Computed values

NbWAlCu (Pmm2, #25), using the NbWIrCu cell parameters by r²SCAN -> density of states within about 0.2 eV of the Fermi energy 0.609 states/eV per atom, average band velocity magnitude at E<sub>F</sub> 3.338 10⁵ m/s, direction-averaged ω<sub>p</sub> 4.167 eV, product of resistivity and electron mean free path, averaged over directions 12.54 10⁻¹⁶ Ω m²
Ba<sub>2</sub>SrRuO<sub>6</sub> (R-3, #148) by AM05 (remark: not the ground state) -> density of states within about 0.2 eV of the Fermi energy 0.569 states/eV per atom, spin polarisation of the electronic states near the Fermi level 85.59 %, largest atomic spin magnetic moment 1.216 μB
Zr2TaSiC4 (P3m1), +3% biaxial strain in the (11-20) plane by v2-sregTM -> density of states within about 0.2 eV of the Fermi energy 0.412 states/eV per atom
AuCo2MnN (P4/mmm), using the MnCo2CuN cell parameters by LDA -> density of states within about 0.2 eV of the Fermi energy 1.026 states/eV per atom, spin polarisation of the electronic states near the Fermi level -21.44 %, largest atomic spin magnetic moment 1.618 μB
CaAuB (P-6m2, #187), using the CaIrB cell parameters by N12 -> density of states within about 0.2 eV of the Fermi energy 0.581 states/eV per atom, direction-averaged ω<sub>p</sub> 6.899 eV, ħω_p,ab 8.242 eV, unscreened plasma frequency along c 2.639 eV, product of resistivity and electron mean free path, averaged over directions 8.585 10⁻¹⁶ Ω m², resistivity–mean free path product in the basal plane 6.339 10⁻¹⁶ Ω m²
AuCuSb (F-43m, #216), using the AuSnSb cell parameters by MS-B86bl -> density of states within about 0.2 eV of the Fermi energy 0.425 states/eV per atom, average band velocity magnitude at E<sub>F</sub> 7.850 10⁵ m/s
WMoIrAl (Pmmm, #47) by r²SCAN -> density of states within about 0.2 eV of the Fermi energy 0.450 states/eV per atom, direction-averaged ω<sub>p</sub> 4.734 eV, product of resistivity and electron mean free path, averaged over directions 12.26 10⁻¹⁶ Ω m²
ZrRh (Pnma, #62), using the ZrAl cell parameters by LDA -> density of states within about 0.2 eV of the Fermi energy 0.656 states/eV per atom